Computed values

crystal; symmetry; case; functional; remark; result; observed
(010)-oriented lead sesquioxide surface; P2₁/c, monoclinic; 5.8 Å thick; r²SCAN; -; E_vac − E_CBM 4.42 eV; -
AlGaSeS; -; 2D sheet; HSE; doubtful; valence band maximum below the vacuum level 6.55 eV; -
antiperovskite Sc₃AlN; -; antimony substituting for aluminum, substituted fraction x = 1/7; GGA-PBEsol; -; "unit cell dimension a 4.377 Å; average distance from the impurity site to the 12 nearest atoms 3.124 Å; change in average atomic volume 0.105 %"; -
PbCdTe2; R3m; sheet, 2 layers; r2SCAN+D3(BJ); doubtful; E_vac − E_CBM 4.29 eV; -
CuAg₇O₄; R-3m, rhombohedral; neutral copper-on-silver antisite defect (site 3 of 3), 24-atom simulation cell, with respect to the elemental phases; GGA-PBE; -; defect formation enthalpy ΔH_f -0.60 eV; -
WMoS₃O; -; 2D sheet; TPSS; doubtful; valence band maximum below the vacuum level 5.87 eV; -
(11-20)-oriented HgCdSTe surface; R3m, rhombohedral; 4.4 Å thick; GGA-PBEsol; doubtful: it includes the strain energy of another functional's geometry; specific surface energy 0.23 J/m^2; -
Cd₂TeS; P-4m2, tetragonal; -; PET-OMat-S (machine-learned potential); -; "G_VRH 15.02 GPa; polycrystalline Young's modulus (Hill) 40.34 GPa; enthalpy of mixing ΔH_mix from the F-43m end members CdTe and CdS 33.82 meV/atom; ν_VRH 0.343; longitudinal wave speed c_L in a polycrystal 3.493 km s⁻¹; transverse acoustic velocity v_T in polycrystalline form 1.708 km s⁻¹"; -
(010)-oriented Ca₃Au surface; Pnma, orthorhombic; 14.6 Å thick; r²SCAN; -; "mean nearest-neighbour (NN) spacing 3.005 Å; slab thickness between the outermost nuclei 13.35 Å; shortest interatomic distance d_min 2.964 Å"; -
(11-20)-oriented MgCd₂ZnS₄ surface; P3m1, trigonal; 10.0 Å thick; HSE; -; E_vac − E_CBM 3.49 eV; -
(11-20)-oriented TaNb₃C₄ surface; R-3m, rhombohedral; 6.3 Å thick; r²SCAN; doubtful: it includes the strain energy of another functional's geometry; specific surface energy 3.30 J/m^2; -
K2TaNbO6; P4/mmm; neutral H interstitial, 40-atom cell; r²SCAN; doubtful: the k-points may have missed a band edge, or a crossing of bands; calculated maximum gap around the Fermi energy 1.477 eV; undoped KTa0.5Nb0.5O3 (alloy): band gap 3.6 eV